Calculated properties

Crystal & Space group & Case & Method & Adsorption energy of O by r2SCAN [eV] & Adsorption energy of OOH by r2SCAN [eV] & Adsorption energy of O less that of OOH by r2SCAN [eV] \\
\hline
Pd5Au4Sn (010) & Cmmm, orthorhombic & slab: large & DFT-r2SCAN & 2.77 & 4.35 & -1.58 \\